Simulation summary

| Compound | Symmetry | Case | Functional | Remark | Formation energy [eV] |
|---|---|---|---|---|---|
| Ca$_2$Pt$_3$PdGe$_4$ | P-4m2 | neutral vacancy on the germanium sublattice (site 1 of 3), 30-atom simulation cell, with respect to the elemental phases | PET-MAD-S 1.6 (machine-learned potential) | - | 1.00 |
| MgHf$_3$N$_4$ | Pm-3m | neutral vacancy on the nitrogen sublattice (next to 6 Hf), 32-atom simulation cell, with respect to the elemental phases | PBEsol | doubtful | 3.72 |
| Zr2TiMo3N6 | P312 | neutral Zr vacancy (site 1 of 2), 36-atom cell, from the pure elements | PBEsol | - | 3.40 |
| Ta4Rh3 | P6/mmm | neutral O interstitial, 28-atom cell, Ta-rich | r2SCAN | - | -2.77 |
| MgPtAu$_6$ | C2/m | neutral vacancy on the magnesium sublattice, 32-atom simulation cell, with respect to the elemental phases | AM05 | doubtful: it includes the strain energy of another functional's geometry | 3.29 |
| In2Ga3AsSb4 | Cm | neutral Sb-on-Ga antisite (site 2 of 3), 30-atom cell, from the pure elements | MACE-MPA-0+D3(BJ) (machine-learned potential) | - | 1.17 |
| HfCo$_2$P$_2$ | P-3m1 | neutral vacancy on the hafnium sublattice, 30-atom simulation cell, with respect to the elemental phases | r2SCAN+rVV10 | - | 3.61 |
| LaRhAl$_{11}$ | P-1 | neutral vacancy on the aluminum sublattice (next to 10 Al), 26-atom simulation cell, with respect to the elemental phases | MS1 | doubtful: it includes the strain energy of another functional's geometry | 0.05 |
| RuCo$_2$NiAl$_4$ | P4/mmm | neutral vacancy on the ruthenium sublattice, 32-atom simulation cell, with respect to the elemental phases | PBEsol | - | 1.89 |
| Zr$_4$ZnC$_2$Bi | P-6m2 | neutral vacancy on the carbon sublattice, 32-atom simulation cell, with respect to the elemental phases | HSE06 | doubtful: it includes the strain energy of another functional's geometry | 2.95 |
| Mg$_5$In$_2$Ga | C2/m | neutral vacancy on the magnesium sublattice (next to 4 Ga and 8 Mg), 32-atom simulation cell, with respect to the elemental phases | r2SCAN+SOC | doubtful: it includes the strain energy of another functional's geometry | 0.42 |
| Mo3Pd13 | Amm2 | neutral Pd-on-Mo antisite (next to 1 Mo and 11 Pd), 32-atom cell, Mo-rich | r2SCAN | - | -0.05 |